ScRbSiSe₄ (P2₁/m, monoclinic); r2SCAN+rVV10; average atomic basin volume of rubidium from Bader analysis: 28.6 Å^3; average atomic basin volume of scandium from Bader analysis: 11.5 Å^3; average atomic basin volume of silicon from Bader analysis: 7.5 Å^3; average atomic basin volume of selenium from Bader analysis: 35.6 Å^3
LuLi₃Br₆ (C2, monoclinic); r2SCAN+rVV10; average atomic basin volume of lithium from Bader analysis: 3.9 Å^3; average atomic basin volume of lutetium from Bader analysis: 13.8 Å^3; average atomic basin volume of bromine from Bader analysis: 37.4 Å^3
PdMn₂Tl₃Cl₉ (P3̄m1, trigonal); r2SCAN+U+rVV10; average atomic basin volume of thallium from Bader analysis: 30.5 Å^3; average atomic basin volume of manganese from Bader analysis: 10.5 Å^3; average atomic basin volume of palladium from Bader analysis: 15.1 Å^3; average atomic basin volume of chlorine from Bader analysis: 26.6 Å^3
C₃₂H₂₀N₄ (P1̄, triclinic); r2SCAN+rVV10; average atomic basin volume of carbon from Bader analysis: 10.6 Å^3; average atomic basin volume of hydrogen from Bader analysis: 6.4 Å^3; average atomic basin volume of nitrogen from Bader analysis: 16.8 Å^3
Mo₂V₃Nb (P4/mmm, tetragonal); r²SCAN; average atomic basin volume of niobium from Bader analysis: 17.6 Å^3; average atomic basin volume of vanadium from Bader analysis: 11.5 Å^3; average atomic basin volume of molybdenum from Bader analysis: 18.1 Å^3
AcCmV2O8 (I-4m2); r²SCAN; average atomic basin volume of actinium from Bader analysis: 20.3 Å^3; average Bader volume of Cm: 17.2 Å^3; average atomic basin volume of vanadium from Bader analysis: 7.6 Å^3; average atomic basin volume of oxygen from Bader analysis: 16.4 Å^3
Ga₂Hf₂Y (P4/mbm, tetragonal); r²SCAN; average atomic basin volume of yttrium from Bader analysis: 17.2 Å^3; average atomic basin volume of hafnium from Bader analysis: 19.9 Å^3; average atomic basin volume of gallium from Bader analysis: 23.1 Å^3
RuTi₂Hf (Immm, orthorhombic); r²SCAN; average atomic basin volume of hafnium from Bader analysis: 17.1 Å^3; average atomic basin volume of titanium from Bader analysis: 13.2 Å^3; average atomic basin volume of ruthenium from Bader analysis: 24.5 Å^3
TaPa₃Na₄N₈ (R3̄m, rhombohedral); r²SCAN; average atomic basin volume of sodium from Bader analysis: 8.9 Å^3; average atomic basin volume of protactinium from Bader analysis: 16.9 Å^3; average atomic basin volume of tantalum from Bader analysis: 11.0 Å^3; average atomic basin volume of nitrogen from Bader analysis: 17.0 Å^3
K2BrCl (R-3m); r2SCAN+rVV10; average atomic basin volume of potassium from Bader analysis: 21.6 Å^3; average atomic basin volume of bromine from Bader analysis: 46.7 Å^3; average atomic basin volume of chlorine from Bader analysis: 40.2 Å^3
NiY₆I₁₀ (P1̄, triclinic); r2SCAN+rVV10; average atomic basin volume of yttrium from Bader analysis: 17.1 Å^3; average atomic basin volume of nickel from Bader analysis: 34.5 Å^3; average atomic basin volume of iodine from Bader analysis: 47.6 Å^3
ZnNi₅Fe₄ (Pmmm, orthorhombic); r²SCAN; average atomic basin volume of iron from Bader analysis: 10.7 Å^3; average atomic basin volume of nickel from Bader analysis: 11.8 Å^3; average atomic basin volume of zinc from Bader analysis: 11.2 Å^3